(-111)-oriented monoclinic HfO$_2$ after surface hydroxylation (2.3 × 10¹⁴ terminal and 2.3 × 10¹⁴ bridging OH groups/cm²), F atom (bonded to W, and to Hf of the surface; one of 3 alike) of intact adsorbed WF6, at a coverage of 0.76/nm² / r²SCAN ΔSCF on r²SCAN+rVV10 geometries (remark: not checked against measurements) / F 1s binding energy minus that of F bonded to W in gaseous WF$_6$ -3.31 eV / F 1s binding-energy shift excluding final-state relaxation, relative to F bound to W in gaseous WF$_6$ -1.84 eV / final-state effect on the F 1s core-electron binding energy shift from F bonded to W in gaseous WF$_6$ -1.47 eV
amorphous Si$_3$N$_4$ surface with 4.3 NH$_2$ and 4.3 NH groups per nm², F atom (bonded to W; one of 5 alike) of intact adsorbed WF6, at a coverage of 0.86/nm² / PBEsol ΔSCF on r²SCAN+rVV10 geometries (remark: not checked against measurements; one small patch, and a learned potential made the glass; the surface is metastable, as it has a lower form; partly dissociated, with a bond stretched by over 18%; less sure, as electrons probably drifted into a level that the hole pulls down) / F 1s binding energy minus that of F bonded to W in gaseous WF$_6$ -4.24 eV
uncovered (0001) face of ruthenium, F atom (bonded to 3 Ru of the surface; one of 2 alike) of reacted F2 (split into 2 × F (on Ru)), at a coverage of 0.99/nm² / r²SCAN ΔSCF on r²SCAN+rVV10 geometries (remark: not checked against measurements; other products may be lower) / F 1s core-level shift vs. F-bonded F in gaseous F$_2$ (adsorbate-free surface work function added to the binding energy) -8.55 eV / initial-state component of the F 1s binding-energy shift with respect to F bonded to one other F in the free F$_2$ molecule (vacuum-referenced by adding the adsorbate-free surface's work function) -3.21 eV / core-hole screening component of the F 1s XPS shift relative to F-bonded F in gaseous F$_2$ after adding the work function of the surface without the adsorbate -5.34 eV
TiN(111), with a full layer of O in the places of the next N, and H on one O in three, F atom (bonded to Ti of the surface; one of 2 alike) of reacted F2 (split into 2 × F (on Ti)), coverage 1.08 per nm² / r²SCAN ΔSCF on r²SCAN+rVV10 geometries (remark: not checked against measurements; an idealized termination; other products may be lower) / F 1s core-level shift vs. F-bonded F in gaseous F$_2$ (adsorbate-free surface work function added to the binding energy) -8.50 eV / initial-state component of the F 1s binding-energy shift with respect to F bonded to one other F in the free F$_2$ molecule (vacuum-referenced by adding the adsorbate-free surface's work function) -4.55 eV / core-hole screening component of the F 1s XPS shift relative to F-bonded F in gaseous F$_2$ after adding the work function of the surface without the adsorbate -3.95 eV
clean NiSi(010) (Pnma setting, b the shortest axis), F atom (bonded to Si of the surface; one of 2 alike) of reacted XeF2 (split into Xe (on Ni) and 2 × F (on Si)), at a coverage of 0.89/nm² / RPBE ΔSCF on r²SCAN+rVV10 geometries (remark: not checked against measurements; the thin slab distorts; the surface is metastable, as it has a lower form; other products may be lower) / F 1s core-electron binding energy shift (ΔCEBE) relative to F bound to Xe in an isolated XeF$_2$ molecule once the adsorbate-free substrate's work function is added -1.75 eV
clean C54-TiSi$_2$(001), F atom (bonded to H, and to Ti of the surface) of intact adsorbed HF, at a coverage of 0.64/nm² / PBEsol ΔSCF on r²SCAN+rVV10 geometries (remark: not checked against measurements; the thin slab distorts; the surface is metastable, as it has a lower form) / F 1s core-electron binding energy shift (ΔCEBE) relative to F bound to H in an isolated HF molecule once the adsorbate-free substrate's work function is added -3.79 eV
amorphous InGaZnO$_4$ surface with OH at an areal density of 6.9 nm⁻², F atom (bonded to Si, and to In of the surface) of intact adsorbed SiF4, at a coverage of 0.86/nm² / HSE06 ΔSCF on r²SCAN+rVV10 geometries (remark: not checked against measurements; one small patch, and a learned potential made the glass; the surface is metastable, as it has a lower form; a bond of the surface opens) / F 1s binding energy minus that of F bonded to Si in gaseous SiF$_4$ -4.20 eV
hexagonal La$_2$O$_3$ (#164), complex formed by a La-site vacancy and a F substitutional on O (V$_{\mathrm{La}}$–F$_{\mathrm{O}}$), charge -2, on the O site with 4 La at 2.37 to 2.45 Å, atom: F with 3 La at 2.47 to 2.50 Å and 3 O at 2.81 to 3.07 Å, part of the defect / PBEsol ΔSCF on r²SCAN geometries (remark: such values missed their lab check, which had only other elements) / F 1s binding energy minus that of fluorine substituting for oxygen in charge state +1 -0.76 eV